First-principles data

Formula, Case, Method, Remark, n_s(defect) − n_s(no defect) within the same atom's sphere
amorphous InGaZnO4, "In atom (with a share of the trapped electrons; neighbours O at 2.18, 2.19, 2.22, 2.25 and 2.48 Å; nearest metal In at 2.94 Å; 2.75 Å from the defect) at interstitial H (charge -1; as a hydroxyl; nearest metals Zn at 2.3 Å, Ga at 2.4 Å, Zn at 2.6 Å, Ga at 2.7 Å and Zn at 2.7 Å)", r2SCAN, "a learned potential made the glass; the structure isn't a minimum in HSE06; it may ionize in a larger cell; metals trap two of the electrons, and in HSE06 such forms are almost never as stable as charge +1; includes a lasting rearrangement of the glass", 0.13